Calculated properties

According to DD-r²SCAN + one-dimensional multiphonon theory with HSE06 coupling, a vacancy of P in zinc-blende InP in F-43m (net spin 0 μB at charge +3 and 1 μB at charge +2) (remark: one charge is never the lowest (negative U); other routes probably dominate; such values missed their lab check badly, and real capture can be far faster) has a direct multiphonon hole capture cross-section at 300 K, charge state +2 of 3e-19 cm².
At the HSE06 + one-dimensional multiphonon theory level, a vacancy on the Zn sublattice in InGaZnO4 in P2/m, No. 10 (cation-ordered structure, total magnetic moment 1 μB for q = +1 and 0 μB for q = 0) (remark: one charge is never the lowest (negative U); the carrier changes its orbital on the way; other routes probably dominate; such values missed their lab check badly, and real capture can be far faster) shows a direct non-radiative multiphonon capture cross-section for electrons at 300 K, defect initially in charge state +1 of 3.1e-15 cm², a direct non-radiative multiphonon capture cross-section for electrons at 150 K, defect initially in charge state +1 of 6.8e-15 cm², a direct non-radiative multiphonon capture cross-section for electrons at 450 K, defect initially in charge state +1 of 1.9e-15 cm², a Cn (300 K, direct multiphonon capture, defect charge q = +1 before capture) of 7.3e-08 cm³/s and an activation energy of the electron capture cross-section near 300 K, charge state +1 of -0.03 eV.
According to HISS + one-dimensional multiphonon theory with HSE06 coupling, substitutional Si on the Ga site paired with a vacancy on the As sublattice in GaAs (μ_tot(q = 0) = 0 μB, μ_tot(q = -1) = 1 μB) (remark: the same atoms are lower as another defect; such values missed their lab check badly, and real capture can be far faster) has a direct non-radiative multiphonon capture cross-section for electrons at 300 K, defect initially in charge state 0 of 1.3e-15 cm².
According to r²SCAN + one-dimensional multiphonon theory with HSE06 coupling, B on Si's site next to a vacancy of Si in diamond cubic Si in Fd-3m (net spin 0 μB at charge +1 and 1 μB at charge 0) (remark: the carrier changes its orbital on the way; a real capture probably passes through an excited state; from an extrapolated curve; other routes probably dominate; such values missed their lab check badly, and real capture can be far faster) has a direct non-radiative multiphonon capture cross-section for electrons at 300 K, defect initially in charge state +1 of 2.7e-24 cm².
According to r²SCAN + one-dimensional multiphonon theory with HSE06 coupling, substitutional Se on the O site in monoclinic HfO2 in P21/c, No. 14 (3-coordinate O site, mean O–Hf bond length 2.08 Å, spin-only moments 0 μB (charge +4) and 1 μB (charge +3), charge +4 in a higher-lying local minimum) (remark: it has rearranged away from the named sites; one charge is never the lowest (negative U); the host also self-traps holes; the repulsion is overstated; such values missed their lab check badly, and real capture can be far faster) has a direct multiphonon hole capture cross-section at 300 K, charge state +3 of 2.6e-23 cm².
According to DD-r²SCAN + one-dimensional multiphonon theory with HSE06 coupling, substitutional N on the O site in ZnO (μ_tot(q = 0) = 1 μB, μ_tot(q = -1) = 0 μB) (remark: this level is far from its measurements; from an extrapolated curve; other routes probably dominate; near or past the s-wave limit, so it only shows fast capture; depends on where the coupling is taken; such values missed their lab check badly, and real capture can be far faster) has a direct multiphonon hole capture cross-section at 300 K, charge state -1 of 3.7e-19 cm².
At the HISS + one-dimensional multiphonon theory with HSE06 coupling level, Ru in an interstitial position in α-Al2O3 (μ_tot(q = +1) = 1 μB, μ_tot(q = 0) = 2 μB) (remark: the spin is unsure; near or past the s-wave limit, so it only shows fast capture; such values missed their lab check badly, and real capture can be far faster) shows a direct non-radiative multiphonon capture cross-section for electrons at 300 K, defect initially in charge state +1 of 4.9e-14 cm².
According to DD-r²SCAN + one-dimensional multiphonon theory with HSE06 coupling, Sn on Si's site in beta-Si3N4 in P63/m (net spin 1 μB at charge -1 and 0 μB at charge -2) (remark: one charge is never the lowest (negative U); it has rearranged away from the named sites; one vibration describes it poorly; depends on where the coupling is taken; such values missed their lab check badly, and real capture can be far faster) has a direct non-radiative multiphonon capture cross-section for electrons at 300 K, defect initially in charge state -1 of 1.9e-17 cm².
According to HISS + one-dimensional multiphonon theory with HSE06 coupling, Hg on Si's site in zinc-blende SiGe in F-43m (an ordered alloy, net spin 1 μB at charge -1 and 0 μB at charge -2) (remark: other routes probably dominate; such values missed their lab check badly, and real capture can be far faster) has a direct non-radiative multiphonon capture cross-section for electrons at 300 K, defect initially in charge state -1 of 1.4e-21 cm².
At the DD-r²SCAN + one-dimensional multiphonon theory with HSE06 coupling level, Pt in an interstitial position in 4H-SiC (μ_tot(q = +1) = 1 μB, μ_tot(q = 0) = 0 μB) (remark: other routes probably dominate; such values missed their lab check badly, and real capture can be far faster) shows a direct non-radiative multiphonon capture cross-section for electrons at 300 K, defect initially in charge state +1 of 8.4e-22 cm².
At the HSE06 + one-dimensional multiphonon theory level, substitutional Os on the Ga site in GaN (μ_tot(q = +2) = 1 μB, μ_tot(q = +1) = 0 μB) (remark: from an extrapolated curve; other routes probably dominate; such values missed their lab check badly, and real capture can be far faster) shows a direct multiphonon hole capture cross-section at 300 K, charge state +1 of 6.3e-22 cm², a direct multiphonon hole capture cross-section at 150 K, charge state +1 of 8.3e-23 cm², a direct multiphonon hole capture cross-section at 450 K, charge state +1 of 2e-21 cm², a direct multiphonon rate coefficient for hole capture at T = 300 K into the defect with initial charge q = +1 of 6.3e-15 cm³/s and a thermal activation energy of σp near 300 K, hole capture by the defect in charge state +1 of 0.08 eV.
At the HSE06 + one-dimensional multiphonon theory level, Rh on Zr's site in monoclinic ZrO2 in P21/c (net spin 1 μB at charge -4 and 0 μB at charge -5, in a metastable form at charge -4) (remark: one charge is never the lowest (negative U); it has rearranged away from the named sites; one vibration describes it poorly; the repulsion is overstated; such values missed their lab check badly, and real capture can be far faster) shows a direct non-radiative multiphonon capture cross-section for electrons at 300 K, defect initially in charge state -4 of 4.6e-24 cm², a direct non-radiative multiphonon capture cross-section for electrons at 450 K, defect initially in charge state -4 of 1.2e-22 cm², a Cn (300 K, direct multiphonon capture, defect charge q = -4 before capture) of 3.1e-17 cm³/s and an activation energy of the electron capture cross-section near 300 K, charge state -4 of 0.23 eV.